Simulation summary

NaScSi2O6 (space group C2/c), (22-1) surface
functional: DFT (r2SCAN)
surface formation energy: 1.21 J/m²

Na2Zn2S3 (space group P21/c), (10-2) surface
functional: r²SCAN+rVV10
surface formation energy: 0.41 J/m²